Computed values

Cd4CCl4 (space group I4/mmm, no. 139) was studied in PBE, where its theoretical minimum vertical band gap equals 0.826 eV.

Within WC, rock-salt silver(I) bromide (space group Fm-3m, no. 225) is found to have a theoretical minimum vertical band gap of 2.251 eV. Experiment gives AgBr (phase not stated) a smallest direct gap of 4.44 eV (4.2 K, exciton peak plus binding energy, optical absorption).